r²SCAN ΔSCF on r²SCAN+rVV10 geometries gives a C atom (in C10H29N4Ta; bonded to 3 H and N; one of 6 alike) of reacted Ta(NtBu)(NMe2)3 (turned into C10H29N4Ta (with H2 from the slab, on O)) on (101)-oriented α-cristobalite SiO2 with a single-silanol surface concentration of 4.9 × 10¹⁴ cm⁻² (surface concentration Γ = 0.61 nm⁻²) (remark: not checked against measurements; other products may be lower) a core-level C 1s binding-energy shift (relative to C bonded to 3 H and N in gaseous Ta(NtBu)(NMe2)3) of 0.79 eV, an initial-state part of the C 1s shift (relative to C bonded to 3 H and N in gaseous Ta(NtBu)(NMe2)3) of 1.30 eV and a final-state (screening) part of the C 1s shift (relative to C bonded to 3 H and N in gaseous Ta(NtBu)(NMe2)3) of -0.51 eV.
DFT-r2SCAN predicts that an O atom (neighbours Ga at 1.87 Å (which has 4 O), Zn at 1.95 Å (4 O), Zn at 1.95 Å (3 O), Zn at 2.22 Å (5 O); 3.2 Å from the defect) at an O vacancy (charge +1; the missing O was bonded to 1 In and 2 Zn; nearest metals Zn at 1.9 Å, Zn at 2.0 Å, In at 2.7 Å, Ga at 3.6 Å and Zn at 3.6 Å) in melt-quenched amorphous InGaZnO4 (quench rate 270 K/ps) (remark: not checked against measurements; a learned potential made the glass; this form is never the stable one in HSE06) has a Fermi contact coupling A_iso of ¹⁷O of -34.2 MHz, a principal ¹⁷O hyperfine coupling constant of smallest magnitude of -29.5 MHz, an intermediate-magnitude principal value of the ¹⁷O hyperfine tensor of -29.6 MHz and a principal value of A(¹⁷O) with the largest magnitude of -43.4 MHz.